DFT results

Crystal, System, Functional, Remark, Initial-state part of the C 1s shift (relative to C bonded to O and Mo in gaseous hexacarbonylmolybdenum) [eV]
clean (0001) surface of β-Si3N4, "C atom (in C5MoO5; bonded to O and Mo, and to N of the surface; C-O 1.35 Å, C-Mo 2.46 Å, C-surface N 1.33 Å) of reacted Mo(CO)6 (split into C5MoO5 (on N and Si) and CO (on N and Si)), at a coverage of 0.67/nm²", r²SCAN ΔSCF on r²SCAN+rVV10 geometries, "not checked against measurements; the surface is metastable, as it has a lower form; other products may be lower", 0.76